Computed values

Task: estimate the GGA-PBE result for MnRe2Cr2 (space group I4/mmm).
Answer: mass density 13.49 g/cm3, decomposition energy ΔEd (compound minus competing phases) 78 meV atom⁻¹, cohesive energy per atom 5.50 eV atom⁻¹ and N(EF) 0.91 per eV per atom

Task: estimate the r²SCAN result for Ta2Li2CN2 (space group P63mc) (no spin).
Answer: heat of formation -0.96 eV atom⁻¹